With PET-MAD-S 1.6 (machine-learned potential), we obtain for InBSb2 (#115) a bulk modulus of 62 GPa. Calculations on WMo3S8 (P63/mmc) with GFN1-xTB (tight binding) (remark: doubtful: it relaxed to a cell whose proportions differ from the given one's by over 8%) yield a bulk modulus of 55 GPa. With SevenNet-0 (machine-learned potential), we obtain for Al2PAs (#160) a bulk modulus of 79 GPa. Calculations on Pb6Cd2S3Se5 (Pm) with PET-OMAD-S (machine-learned potential) yield a bulk modulus of 55 GPa. With RPBE+D3, we obtain for S (sulphur) (#152) (remark: doubtful: it relaxed to a cell whose proportions differ from the given one's by over 8%) a bulk modulus of 13 GPa. Experiment gives S (orthorhombic, Fddd) a bulk modulus of 7.7 GPa. Calculations on Al4InN5 (#71) with PET-OMat-S (machine-learned potential) yield a bulk modulus of 220 GPa. Calculations on TiSiC2 (#156) with MACE-MPA-0 (machine-learned potential) yield a bulk modulus of 164 GPa. With PET-OMat-S+D3(BJ) (machine-learned potential), we obtain for Ti2Ni2AlP (R3m) a bulk modulus of 149 GPa. Calculations on AuAg8In2Sb (Amm2) with MACE-MPA-0 (machine-learned potential) yield a bulk modulus of 70 GPa. Calculations on WSnSi (Cm) with PET-OMAD-S (machine-learned potential) yield a bulk modulus of 173 GPa. Calculations on Zn3CdS3Se (Amm2) with PET-MAD-S 1.6 (machine-learned potential) yield a bulk modulus of 66 GPa. Calculations on Cd3BiSb (Cmme) with PET-OMAD-S (machine-learned potential) yield a bulk modulus of 39 GPa. Calculations on YTaP2Cl2 (R-3m) with PET-OMat-S (machine-learned potential) yield a bulk modulus of 62 GPa. Calculations on Si (Ia-3) with DFT (r2SCAN) yield a bulk modulus of 92 GPa. In the lab, it shows a bulk modulus of 117 GPa (Si-III (bc8), pressure derivative fixed at 5, compression). With RPBE, we obtain for TiRu2Al (Fm-3m) (on the lattice of TiNi2Al) a bulk modulus of 290 GPa. Calculations on Sn2Si3Ge5 (#160) with PET-OMat-S (machine-learned potential) yield a bulk modulus of 58 GPa.